DFT results

| Formula | Space group | Theory | Remark | ΔH_f [eV per atom] |
|---|---|---|---|---|
| cubic ruthenium silicide (Ru3Si) | Fm-3m | r2SCAN | - | -0.02 |
| orthorhombic Cs3RbOCl2 | Immm | MACE-MPA-0 (machine-learned potential) | - | -1.61 |
| orthorhombic cadmium aluminum chloride (CdAlCl5) | Immm | SCAN | doubtful: it includes the strain energy of another functional's geometry | -1.41 |
| orthorhombic potassium praseodymium cadmium selenide (KPrCdSe3) | Cmcm | PBEsol | - | -1.29 |
| tetragonal MgCrSi4O10 | P4/ncc | vdW-DF-cx | doubtful: it includes the strain energy of another functional's geometry | -2.58 |
| trigonal intermetallic Ru5RhPt2 | P3m1 | r2SCAN | - | 0.00 |
| tetragonal zinc chromium selenide (Zn2CrSe4) | P-42m | HSE06 | doubtful: it includes the strain energy of another functional's geometry | -0.51 |
| Sr2RuPd3Ga4 | P-4m2 | r2SCAN | - | -0.66 |